Computed values

Calculations on a N3≡Ga• dangling bond near the Si3N4/Al0.25Ga0.75N polar-face interfaces (0.6 Å into the Al0.25Ga0.75N from interface 1, the metal face, (0001), of Al0.25Ga0.75N against Si3N4, total charge 0, reaction: among the atoms of Ga• + HF, a step that breaks Al-H and N-H and forms H-H) with HISS (remark: one path at one site in one model; a carrier stays in the bands, so the reacting atoms have another charge; not checked against measurements) yield a ΔE_rxn (separated reactants → separated products) of -0.38 eV.

With r2SCAN meta-GGA, we obtain for Ge_2O≡Ge dangling bond near the Ge(001)/HfO2 interface (0.4 Å into the Ge from interface 2, the lower (001) face of Ge against HfO2, total charge 0, reaction: Ge• + H2 → Ge-H + H) (remark: one path at one site in one model; the released atom ends up bonded, not free; not checked against measurements) a ΔE_rxn (separated reactants → separated products) of 1.62 eV.